HfZrIr2Sb2 (P-42m) by DFT (r2SCAN) => mass density 11.54 g/cm3, ⟨dNN⟩ 2.741 angstrom, cell parameter a 6.430 angstrom, unit-cell edge length c 6.248 angstrom, avg. distance from Hf to its 4 NNs 2.731 angstrom, avg. distance from Zr to its 4 NNs 2.758 angstrom
BaSrBi4O8 (Cm) by r2SCAN+D3(BJ) => mass density 7.636 g/cm3, ⟨dNN⟩ 2.142 angstrom, lattice constant b 4.385 angstrom, β (conventional cell) 92.79 deg, avg. distance from Sr to its 7 NNs 2.642 angstrom, avg. distance from Ba to its 7 NNs 2.721 angstrom
Pt8Sn (I4/mmm) by DFT (r2SCAN) => mass density 19.68 g/cm3, ⟨dNN⟩ 2.804 angstrom, cell parameter a 8.421 angstrom, unit-cell edge length c 3.995 angstrom, avg. distance from Pt to its 12 NNs 2.813 angstrom
LaCoPbGeSi (Imm2) by DFT (r2SCAN) => mass density 8.148 g/cm3, ⟨dNN⟩ 2.497 angstrom, avg. distance from Ge to its 2 NNs 2.373 angstrom, avg. distance from Pb to its 2 NNs 2.564 angstrom
Ru4Al3Ge3 (Cmmm) by DFT (r2SCAN) => mass density 8.460 g/cm3, ⟨dNN⟩ 2.557 angstrom, cell parameter a 4.436 angstrom, lattice constant b 14.10 angstrom, unit-cell edge length c 4.412 angstrom, avg. distance from Al to its 14 NNs 2.794 angstrom
Mg2CaZnO4 (Pmm2) by DFT (PBEsol) => mass density 4.295 g/cm3, ⟨dNN⟩ 2.131 angstrom, cell parameter a 3.076 angstrom, lattice constant b 4.421 angstrom, unit-cell edge length c 6.200 angstrom, avg. distance from Zn to its 6 NNs 2.211 angstrom
Ba3Sr5Bi8O20 (Pm) by DFT (r2SCAN) => mass density 6.496 g/cm3, ⟨dNN⟩ 2.182 angstrom, cell parameter a 7.861 angstrom, lattice constant b 6.276 angstrom, unit-cell edge length c 14.72 angstrom, β (conventional cell) 90.00 deg
Mg2PtAg2Pd (Pm) by DFT (r2SCAN) => mass density 9.555 g/cm3, ⟨dNN⟩ 2.761 angstrom, avg. distance from Pd to its 12 NNs 2.865 angstrom, avg. distance from Ag to its 12 NNs 2.848 angstrom
V2PdAu5 (I4/mmm) by DFT (r2SCAN) => mass density 14.83 g/cm3, ⟨dNN⟩ 2.843 angstrom, cell parameter a 5.854 angstrom, unit-cell edge length c 7.795 angstrom, avg. distance from Pd to its 12 NNs 2.871 angstrom, avg. distance from Au to its 12 NNs 2.871 angstrom
La2BiSbO4Te2 (Amm2) by DFT (PBEsol) => mass density 7.654 g/cm3, ⟨dNN⟩ 2.484 angstrom, cell parameter a 5.663 angstrom, lattice constant b 5.663 angstrom, unit-cell edge length c 12.55 angstrom, avg. distance from Bi to its 4 NNs 2.392 angstrom
SnPb5O8 (P2/m) by DFT (r2SCAN) => mass density 9.231 g/cm3, ⟨dNN⟩ 2.194 angstrom, cell parameter a 6.908 angstrom, lattice constant b 3.380 angstrom, unit-cell edge length c 9.882 angstrom, β (conventional cell) 90.65 deg
Sr2Ni2SnGe3 (Cm) by DFT (r2SCAN) => mass density 6.254 g/cm3, ⟨dNN⟩ 2.619 angstrom, cell parameter a 8.951 angstrom, lattice constant b 8.543 angstrom, unit-cell edge length c 9.023 angstrom, β (conventional cell) 104.4 deg
BaPbAl4S8 (P422) by hybrid DFT (HSE06) => mass density 3.440 g/cm3, ⟨dNN⟩ 2.390 angstrom, cell parameter a 7.611 angstrom, unit-cell edge length c 5.909 angstrom, avg. distance from Ba to its 8 NNs 3.257 angstrom, avg. distance from Pb to its 8 NNs 3.176 angstrom
scheelite LuVO4 by DFT (PBEsol) => mass density 7.138 g/cm3, ⟨dNN⟩ 1.822 angstrom, cell parameter a 4.963 angstrom, unit-cell edge length c 10.95 angstrom, avg. distance from V to its 4 NNs 1.728 angstrom; vs measured: LuVO4 (zircon-type, I41/amd): density 6.266 g/cm³ (single crystal, 296 K, X-ray density, single-crystal X-ray diffraction)
Zn2SnSiN4 (Pmn21) by DFT (r2SCAN) => mass density 5.889 g/cm3, ⟨dNN⟩ 1.858 angstrom, cell parameter a 6.353 angstrom, lattice constant b 5.628 angstrom, unit-cell edge length c 5.261 angstrom, avg. distance from Si to its 4 NNs 1.755 angstrom
Mg4Cd6Se3STe6 (C2) by hybrid DFT (HSE06) => mass density 4.742 g/cm3, ⟨dNN⟩ 2.707 angstrom, cell parameter a 6.334 angstrom, lattice constant b 31.53 angstrom, unit-cell edge length c 6.334 angstrom, β (conventional cell) 90.01 deg
In2Sb4O8BrCl (I4/mmm) by DFT (r2SCAN) => mass density 6.439 g/cm3, ⟨dNN⟩ 2.315 angstrom, cell parameter a 5.273 angstrom, unit-cell edge length c 17.81 angstrom, avg. distance from Br to its 20 NNs 3.530 angstrom, avg. distance from Cl to its 20 NNs 3.530 angstrom
Mn4Co8Sn3Pb (Pm-3m) by DFT (PBEsol) => mass density 10.00 g/cm3, ⟨dNN⟩ 2.549 angstrom, cell parameter a 5.927 angstrom, avg. distance from Sn to its 8 NNs 2.555 angstrom, avg. distance from Pb to its 8 NNs 2.601 angstrom
In3P2Sb (Cm) by DFT (r2SCAN) => mass density 5.105 g/cm3, ⟨dNN⟩ 2.603 angstrom, cell parameter a 16.06 angstrom, lattice constant b 4.316 angstrom, unit-cell edge length c 10.30 angstrom, β (conventional cell) 105.7 deg
Al5Ga3N4P4 (P1) by hybrid DFT (HSE06) => mass density 3.625 g/cm3, ⟨dNN⟩ 2.030 angstrom, cell parameter a 6.027 angstrom, lattice constant b 6.961 angstrom, unit-cell edge length c 7.002 angstrom, average nearest-neighbor distance for gallium atoms 1.996 angstrom
BaSrLaO3 (C2/c) by DFT (r2SCAN) => mass density 6.225 g/cm3, ⟨dNN⟩ 2.518 angstrom, cell parameter a 6.479 angstrom, lattice constant b 11.20 angstrom, unit-cell edge length c 6.417 angstrom, β (conventional cell) 109.3 deg
Ir2Bi2TeS (P21) by hybrid DFT (HSE06) => mass density 12.45 g/cm3, ⟨dNN⟩ 2.578 angstrom, cell parameter a 6.349 angstrom, lattice constant b 6.356 angstrom, unit-cell edge length c 6.361 angstrom, β (conventional cell) 91.47 deg
NaLiMgZrSe4 (P2/m) by DFT (PBEsol) => mass density 4.474 g/cm3, ⟨dNN⟩ 2.729 angstrom, cell parameter a 6.672 angstrom, lattice constant b 3.874 angstrom, unit-cell edge length c 7.000 angstrom, β (conventional cell) 108.9 deg
La2Zn2SiGe (C2/m) by DFT (r2SCAN) => mass density 6.174 g/cm3, ⟨dNN⟩ 2.708 angstrom, cell parameter a 19.14 angstrom, lattice constant b 4.229 angstrom, unit-cell edge length c 7.328 angstrom, β (conventional cell) 112.5 deg